AuAs2OF11 [P1] (close pair) was studied in DFT-LDA, where its near-Fermi-level density of states (DOS, window half-width ≈ 0.4 eV) equals 0.089 states/eV per atom.
Within GGA-PBEsol, wurtzite-stannite CdLi₂GeS₄(110) surface (10.2 Å thick film) is found to have a CBM depth below vacuum of 3.34 eV.
Within HISS, IrWHf₂O₈(100) surface [Cmm2] (10.2 Å thick film) (remark: doubtful: the run may have ended in a false, metastable or unconverged electronic or spin state) is found to have an electron work function of 6.28 eV.
The point defect Sc(Mg)⁰ in TiScMgS₄ [Imma] (28-atom supercell) was studied in r2SCAN+D3(BJ), where its near-Fermi-level density of states (DOS, window half-width ≈ 0.4 eV) equals 0.262 states/eV per atom, its spin polarisation in the vicinity of the Fermi level equals 85.28 %, its net spin magnetization integrated over the cell equals 4.996 Bohr magnetons and its maximum site-projected spin moment equals 1.016 Bohr magnetons.